First-principles data

Calculations on the reaction RuO4 → RuO3* + O* at a full inhibitor layer of trichloro(propyl)silane (bound by Si(nPr)Cl3 → SiC3H7Cl2* + Cl*; 2.0 per nm²) on clean Cu(111) surface (A = 1.48 nm², P = 10 Pa) with transition-state theory on optB88-vdW//r2SCAN+rVV10 (remark: not checked against measurements; from a constrained structure, not a true saddle; the inhibitors move aside, over an unknown barrier; the rate leaves out the wait in a deeper state, so may be far too fast; the top may be a constrained point on the way into the layer; with estimated vibrations) yield a k_B T² d ln k/dT for the reaction from the adsorbed state at 250 °C of 0.32 eV, a decadic logarithm of the rate coefficient in s⁻¹ for reaction out of the adsorbed state at 250 °C of 9.0, a log10(k_−1/s⁻¹) for the reverse step at 250 °C of -15.7 and a log10 of the reaction probability at 250 °C of -0.9.

With transition-state theory on r2SCAN+rVV10, we obtain for the reaction HfCl4 → HfCl3* + Cl* at a full inhibitor layer of trimethylamine (bound by NMe3 → C3H8N* + ½ H2; 3.4 per nm²) on clean W(110) surface (A = 1.48 nm², P = 10 Pa) (remark: not checked against measurements; from a constrained structure, not a true saddle; the inhibitors move aside, over an unknown barrier; the top may be a constrained point on the way into the layer; with estimated vibrations) a k_B T² d ln k/dT for the reaction from the adsorbed state at 250 °C of 0.26 eV, a base-10 logarithm of the Arrhenius A factor for reaction from the adsorbed precursor state in s⁻¹ at 250 °C of 12.1, a decadic logarithm of the rate coefficient in s⁻¹ for reaction out of the adsorbed state at 250 °C of 9.7, a log10(k_−1/s⁻¹) for the reverse step at 250 °C of 5.5 and a log10(r_fwd / s⁻¹) per site at 250 °C, reverse reaction neglected of 1.2.

With transition-state theory on r2SCAN+rVV10, we obtain for the reaction iPrOH → C3H7O* + H* (by C-H scission; iPrOH = isopropanol) on clean Ru(0001) surface (A = 1.01 nm², P = 10 Pa) (remark: this method missed its lab check on sticking probabilities) a k_B T² d ln k/dT for the reaction from the adsorbed state at 250 °C of 0.47 eV, a base-10 logarithm of the Arrhenius A factor for reaction from the adsorbed precursor state in s⁻¹ at 250 °C of 12.1, a decadic logarithm of the rate coefficient in s⁻¹ for reaction out of the adsorbed state at 250 °C of 7.6, a log10(k_−1/s⁻¹) for the reverse step at 250 °C of 4.4 and a log10 of the reaction probability at 250 °C of -0.1.

With transition-state theory on rev-vdW-DF2//r2SCAN+rVV10, we obtain for the reaction aniline → NHPh* + H* (by N-H scission) on clean Pt(111) surface (A = 1.07 nm², P = 10 Pa) (remark: this method missed its lab check on sticking probabilities; its electronic state is in doubt) a k_B T² d ln k/dT for the reaction from the adsorbed state at 250 °C of 0.87 eV, a decadic logarithm of the rate coefficient in s⁻¹ for reaction out of the adsorbed state at 250 °C of 4.1, a log10(k_−1/s⁻¹) for the reverse step at 250 °C of 9.7 and a log10 of the reaction probability at 250 °C of 0.0.

Calculations on the reaction Mo(C6H6)2 → Mo(C6H6)* + C6H6 on amorphous Si3N4 with 4.3×10¹⁴ cm⁻² NH2 and 4.3×10¹⁴ cm⁻² NH (A = 1.16 nm², P = 10 Pa) with transition-state theory on rev-vdW-DF2//r2SCAN+rVV10 (remark: this method missed its lab check on sticking probabilities; a lower path may exist; its edge-sharing tetrahedra may be unusually reactive; one patch of a glass that a learned potential made; the saddle may be that of another motion; the slab has a lower form) yield a k_B T² d ln k/dT for the reaction from the adsorbed state at 250 °C of 2.06 eV, a decadic logarithm of the rate coefficient in s⁻¹ for reaction out of the adsorbed state at 250 °C of -7.3 and a log10(k_−1/s⁻¹) for the reverse step at 250 °C of 3.5.

With transition-state theory on HSE06-D3(BJ)//r2SCAN+rVV10, we obtain for the reaction C2H3O2* + H2 → AcOH + H* at a full inhibitor layer of acetic acid (bound by AcOH + OH* → C2H3O2* + H2O; 0.7 per nm²) on methylated a-SiO2 representing SiOCH, with surface densities of 2.8 nm⁻² for Si-CH3 and 1.4 nm⁻² for OH (A = 1.45 nm², P = 10 Pa) (remark: r2SCAN+rVV10 missed its lab check on layers' densities and losses; one patch of a glass that a learned potential made; the slab may have a lower form) a k_B T² d ln k/dT for the reaction from the adsorbed state at 250 °C of 1.46 eV, a decadic logarithm of the rate coefficient in s⁻¹ for reaction out of the adsorbed state at 250 °C of -4.5, a log10(k_−1/s⁻¹) for the reverse step at 250 °C of 4.2, a −k_B d ln k_des/d(1/T) of the gaseous product at 250 °C of 0.34 eV, a log10 of the rate coefficient for desorption of the gaseous product in s⁻¹ at 250 °C of 12.8 and a log10 of the reaction probability at 250 °C of -16.9.

Calculations on the reaction [C6H6N]* + MoCl5 → Cl* + [C6H6N]MoCl4 at a full inhibitor layer of aniline (bound by aniline + OH* → C6H6N* + H2O; 2.7 per nm²), less one molecule per cell, on amorphous MoO3, OH coverage 4.1 nm⁻² (native MoOx model) (A = 1.46 nm², P = 10 Pa) with transition-state theory on rev-vdW-DF2//r2SCAN+rVV10 (remark: not checked against measurements; a structure isn't fully relaxed; an inhibitor lifts off the surface, over an unknown barrier; from a constrained structure, not a true saddle; its electronic state is in doubt; one patch of a glass that a learned potential made; with estimated vibrations) yield a k_B T² d ln k/dT for the reaction from the adsorbed state at 400 °C of 1.11 eV, a decadic logarithm of the rate coefficient in s⁻¹ for reaction out of the adsorbed state at 400 °C of 4.9 and a log10 of the reaction probability at 400 °C of -1.2.

With transition-state theory on optB88-vdW//r2SCAN+rVV10, we obtain for the reaction [C4H7O]* + Hf(NMe2)4 → NMe2* + [C4H7O]Hf(NMe2)3* (Hf(NMe2)4 = tetrakis(dimethylamido)hafnium) at a full inhibitor layer of butanal (bound by butanal → C4H7O* + ½ H2; 5.6 per nm²) on bare TiN(100) (1.78 nm² cell, gas at 10 Pa) (remark: not checked against measurements; from a constrained structure, not a true saddle; with estimated vibrations) a k_B T² d ln k/dT for the reaction from the adsorbed state at 250 °C of 3.74 eV, a decadic logarithm of the rate coefficient in s⁻¹ for reaction out of the adsorbed state at 250 °C of -28.2 and a log10 of the reaction probability at 250 °C of -39.2.

With transition-state theory on r2SCAN+rVV10, we obtain for the reaction [C4H9S]* + TaCl5 → Cl* + [C4H9S]TaCl4 at a full inhibitor layer of butanethiol (bound by BuSH → C4H9S* + ½ H2; 5.9 per nm²) on clean Mo(110) surface (A = 1.54 nm², P = 10 Pa) (remark: not checked against measurements; an inhibitor lifts off the surface, over an unknown barrier; from a constrained structure, not a true saddle; includes a rearrangement of the surface; the top may be a constrained point on the way into the layer; with estimated vibrations) a k_B T² d ln k/dT for the reaction from the adsorbed state at 400 °C of 2.13 eV, a base-10 logarithm of the Arrhenius A factor for reaction from the adsorbed precursor state in s⁻¹ at 400 °C of 12.6, a decadic logarithm of the rate coefficient in s⁻¹ for reaction out of the adsorbed state at 400 °C of -3.3, a log10(k_−1/s⁻¹) for the reverse step at 400 °C of 10.7 and a log10 of the reaction probability at 400 °C of -15.2.

Calculations on the reaction Ru(tmm)(CO)3 → Ru(tmm)(CO)2* + CO (Ru(tmm)(CO)3 = tricarbonyl(trimethylenemethane)ruthenium) at a full inhibitor layer of acetylacetone (enol) (bound by Hacac + OH* → C5H7O2* + H2O; 2.8 per nm²), less one molecule per cell, on Cu2O(100) with 5.6 bridging OH per nm² (a model of copper's native oxide) (1.43 nm² cell, gas at 10 Pa) with transition-state theory on HSE06-D3(BJ)//r2SCAN+rVV10 (remark: not checked against measurements; from a constrained structure, not a true saddle; with estimated vibrations) yield a k_B T² d ln k/dT for the reaction from the adsorbed state at 250 °C of 2.15 eV, a decadic logarithm of the rate coefficient in s⁻¹ for reaction out of the adsorbed state at 250 °C of -8.4, a log10(k_−1/s⁻¹) for the reverse step at 250 °C of 6.2 and a log10 of the reaction probability at 250 °C of -20.2.

With transition-state theory on optB88-vdW//r2SCAN+rVV10, we obtain for the reaction O-[C3H9Si]* + HfCl4 → O-HfCl3* + [C3H9Si]Cl at a full inhibitor layer of (dimethylamino)trimethylsilane (bound by SiMe3(NMe2) + H* → SiC3H9* + C2H7N; 3.9 per nm²) on amorphous Ta2O5 surface bearing 4.7 OH groups per nm² (A = 1.27 nm², P = 10 Pa) (remark: not checked against measurements; a higher saddle may lie on the way; one patch of a glass that a learned potential made; the slab has a lower form; with estimated vibrations) a k_B T² d ln k/dT for the reaction from the adsorbed state at 250 °C of 2.44 eV, a decadic logarithm of the rate coefficient in s⁻¹ for reaction out of the adsorbed state at 250 °C of -11.4, a log10(k_−1/s⁻¹) for the reverse step at 250 °C of 1.3 and a log10 of the reaction probability at 250 °C of -23.2.

Calculations on the reaction Ru(tmm)(CO)3 → Ru(tmm)(CO)2* + CO (Ru(tmm)(CO)3 = tricarbonyl(trimethylenemethane)ruthenium) at a full inhibitor layer of (dimethylamino)trimethylsilane (bound by SiMe3(NMe2) + H* → SiC3H9* + C2H7N; 3.0 per nm²) on hydroxylated monoclinic ZrO2(-111) with 4.5 bridging OH nm⁻² (A = 1.33 nm², P = 10 Pa) with transition-state theory on rev-vdW-DF2//r2SCAN+rVV10 (remark: not checked against measurements; from a constrained structure, not a true saddle; with estimated vibrations) yield a k_B T² d ln k/dT for the reaction from the adsorbed state at 250 °C of 4.21 eV, a decadic logarithm of the rate coefficient in s⁻¹ for reaction out of the adsorbed state at 250 °C of -27.7 and a log10 of the reaction probability at 250 °C of -42.6.

With transition-state theory on r2SCAN+rVV10, we obtain for the reaction HfCl4 → HfCl3* + Cl* at a full inhibitor layer of bis(dimethylamino)dimethylsilane (bound by SiMe2(NMe2)2 → SiC4H12N* + C2H6N*; 1.3 per nm²) on bare C54 TiSi2(001) surface (A = 1.57 nm², P = 10 Pa) (remark: not checked against measurements; from a constrained structure, not a true saddle; other bonds change too; the rate leaves out the wait in a deeper state, so may be far too fast; the slab has a lower form; the top may be a constrained point on the way into the layer; with estimated vibrations) a k_B T² d ln k/dT for the reaction from the adsorbed state at 250 °C of 0.12 eV, a base-10 logarithm of the Arrhenius A factor for reaction from the adsorbed precursor state in s⁻¹ at 250 °C of 13.5, a decadic logarithm of the rate coefficient in s⁻¹ for reaction out of the adsorbed state at 250 °C of 12.4, a log10(k_−1/s⁻¹) for the reverse step at 250 °C of -13.1 and a log10 of the reaction probability at 250 °C of -1.9.

Calculations on the reaction O-H* + MoCl5 → O-MoCl4* + HCl at a full inhibitor layer of hexafluoroacetylacetone (enol) (bound by Hhfac + OH* → C5HO2F6* + H2O; 2.7 per nm²), less one molecule per cell, on amorphous Al2O3 surface bearing 7.2 OH groups per nm² (A = 1.11 nm², P = 10 Pa) with transition-state theory on rev-vdW-DF2//r2SCAN+rVV10 (remark: not checked against measurements; one patch of a glass that a learned potential made; the slab has a lower form; with estimated vibrations) yield a k_B T² d ln k/dT for the reaction from the adsorbed state at 400 °C of 0.62 eV, a decadic logarithm of the rate coefficient in s⁻¹ for reaction out of the adsorbed state at 400 °C of 8.5 and a log10 of the reaction probability at 400 °C of -6.8.

Calculations on the reaction O-H* + HfCl4 → O-HfCl3* + HCl at a full inhibitor layer of aniline (bound by aniline + OH* → C6H6N* + H2O; 4.2 per nm²), less one molecule per cell, on amorphous HfO2 surface bearing 6.7 OH groups per nm² (A = 1.19 nm², P = 10 Pa) with transition-state theory on ωB97M-V//r2SCAN+rVV10 (remark: not checked against measurements; from a constrained structure, not a true saddle; one patch of a glass that a learned potential made; the top may be a constrained point on the way into the layer; with estimated vibrations) yield a k_B T² d ln k/dT for the reaction from the adsorbed state at 250 °C of 0.45 eV, a decadic logarithm of the rate coefficient in s⁻¹ for reaction out of the adsorbed state at 250 °C of 9.1 and a log10 of the reaction probability at 250 °C of -0.6.